DFT results

Q: What does MACE-MPA-0 (machine-learned potential) give for ScGa$_2$AlO$_6$ (Cm, monoclinic)?
A: The volume is 11.3 A^3/atom.